Calculated properties

r2SCAN+rVV10 predicts that Cs2TeSe3 (Cm) has a theoretical density of 4.26 g/cm³, a decomposition energy ΔE_d (compound minus competing phases) of 55 meV atom⁻¹ and a cohesive energy of the solid of 2.86 eV per atom. DFT-PBE predicts that trigonal GaRh2Fe3 (P-3m1) has a theoretical density of 9.33 g/cm³, a decomposition energy ΔE_d (compound minus competing phases) of 37 meV atom⁻¹, a cohesive energy of the solid of 5.04 eV per atom and a DOS at E_F of 0.24 per eV per atom. r2SCAN+rVV10 gives BaHgI2 (Fm-3m) a static k value of 14.9. PBEsol, quasi-harmonic to first order gives PaRu2P2 (P-3m1) a direction-averaged linear CTE at 300 K from PBEsol of 5.0 ppm/°C, an average linear thermal expansion coefficient from 300 to 1000 K calculated with PBEsol of 5.6 ppm/°C, a PBEsol Grüneisen parameter γ at 300 K of 1.32 and a PBEsol thermal pressure coefficient at 300 K of 2.97 MPa/K. HSE06+D3 predicts that trigonal HgPbSeS (P3m1) has a volume of 27.2 A^3/atom. r2SCAN+rVV10 predicts that trigonal AgYTe2 (P-3m1) has a formation energy of -1.07 eV per atom. When SrCO3 (Pnma) is measured, the density is 3.78 g/cm³ (strontianite, given as specific gravity). DFT-r2SCAN predicts that strontianite (SrCO3) has a theoretical density of 3.80 g/cm³, a decomposition energy ΔE_d (compound minus competing phases) of -455 meV atom⁻¹ and a cohesive energy of the solid of 6.05 eV per atom. rev-vdW-DF2 predicts that triclinic LuNO2Cl2 (P-1) has a computed electronic band gap of 2.32 eV. DFT-PBEsol predicts that monoclinic TiMgHo2O6 (P2_1/m) (remark: 4f levels left out) has a computed electronic band gap of 3.22 eV. DFT-PBEsol gives orthorhombic GaRuCoY2 (Imm2) a formation energy of -0.45 eV per atom. a constant relaxation time in r2SCAN with spin-orbit coupling predicts that AgCdGaTe3 (Cm) (temperature: 300, doping: 20) has an n-type Seebeck coefficient S (CRTA, n = 10²⁰ cm⁻³, T = 300 K) of -69 μV/K and a Seebeck coefficient at 300 K and a hole concentration of 10²⁰ cm⁻³ in the constant relaxation time approximation of 104 μV/K. DFT-r2SCAN gives tetragonal NiYbNaH4 (I4mm) a volume of 10.1 A^3/atom. PBEsol, Reuss's bound at 300 K predicts that tetragonal TcMoZr8 (P4/m) has a bulk modulus in the Reuss approximation at 300 K calculated with the PBEsol functional of 107 GPa. DFT-r2SCAN predicts that rhombohedral Ga4GeSiS4 (R3m) has a computed direct band gap of 0.89 eV. When LaC2 (I4/mmm) is measured, the formation enthalpy is -17 kcal/mol (298 K). DFT-r2SCAN gives tetragonal LaC2 (I4/mmm) a formation energy of -0.32 eV per atom. DFT-HSE06 predicts that orthorhombic Mo2WMg2O8 (Cmc2_1) has a computed electronic band gap of 2.78 eV.